Simulation summary

* orthorhombic K3AuSi4 (space group #59): DFT-r2SCAN ΔEf -0.21 eV per atom